single H trapped at an O vacancy in amorphous In–Zn–O with an In:Zn cation ratio of 1:3; r2SCAN meta-GGA (remark: a learned potential made the glass; not checked against measurements; in r2SCAN it would probably ionise first at some sites); σ over sites of the lowest single-hop barrier for metal-bonded H to hydroxyl, charge +1: 0.28 eV
interstitial H in amorphous In-Zn oxide (In:Zn = 2:1); HSE06 (relaxed in HSE06) (remark: a learned potential made the glass; not checked against measurements; in r2SCAN it would probably ionise first at some sites; a larger cell would probably lower r2SCAN's barrier at some sites); site-to-site variation (standard deviation) of the lowest single-step migration energy, H moving among metals at charge -1: 0.43 eV
O-vacancy defect in a-In-Ga-Zn-O of metal composition In:Ga:Zn = 1:2:1 (atomic); DD-PBE0 (remark: a learned potential made the glass; not checked against measurements); σ over sites of the lowest single-hop barrier for vacancy migration, charge +2: 0.39 eV
H_i in a-In-Ga-O (In:Ga = 1:5); r2SCAN meta-GGA (remark: a learned potential made the glass; not checked against measurements); σ over sites of the lowest single-hop barrier, proton hopping to another O, charge +1: 0.34 eV
doubly H-occupied O vacancy in low-density a-InGaZnO4, ρ = 5.24 g cm⁻³; HSE06 (relaxed in HSE06) (remark: a learned potential made the glass; not checked against measurements); site-to-site variation (standard deviation) of the lowest single-step migration energy, H moving among metals at charge 0: 0.36 eV; standard deviation across sites of the minimum single-step activation energy for 2 M–H → M–H + OH (M = metal, q = 0): 0.35 eV; SD across sites of the minimum activation barrier for one-step recombination of two metal-bound H into H2 (charge state 0): 0.30 eV
single H trapped at an O vacancy in amorphous Ga–Zn–O with an Ga:Zn cation ratio of 1:5; DD-PBE0 (remark: a learned potential made the glass; not checked against measurements); σ over sites of the lowest single-hop barrier for metal-bonded H to hydroxyl, charge +1: 0.25 eV; site-to-site variation (standard deviation) of the lowest single-step migration energy, H moving among metals at charge +1: 0.63 eV
O vacancy holding two H in amorphous Ga-Zn oxide (Ga:Zn = 1:2); DD-PBE0 (remark: a learned potential made the glass; not checked against measurements); site-to-site variation (standard deviation) of the lowest single-step migration energy, H moving among metals at charge 0: 0.33 eV; standard deviation across sites of the minimum single-step activation energy for 2 M–H → M–H + OH (M = metal, q = 0): 0.34 eV; SD across sites of the minimum activation barrier for one-step recombination of two metal-bound H into H2 (charge state 0): 0.45 eV
single H trapped at an O vacancy in amorphous Ga–Zn–O with an Ga:Zn cation ratio of 5:1; HSE06 (relaxed in HSE06) (remark: a learned potential made the glass; not checked against measurements); σ over sites of the lowest single-hop barrier for metal-bonded H to hydroxyl, charge +1: 0.26 eV; site-to-site variation (standard deviation) of the lowest single-step migration energy, H moving among metals at charge +1: 0.53 eV